Computed values

Within r²SCAN+U, Ag3NiF6 (P21/c) is found to have a largest atom-resolved magnetic moment of 1.68 μ_B, a J_s of 0.09 T and an energetic preference for ferromagnetism over the lowest-lying alternative ordering of 2 meV per magnetic atom.

Within r²SCAN, Ba7Ir4 (I-43m) is found to have a largest atom-resolved magnetic moment of 0.10 μ_B, a J_s of 0.02 T, a Fermi-level spin polarization magnitude of 30 % and an energetic preference for ferromagnetism over the lowest-lying alternative ordering of 1 meV per magnetic atom.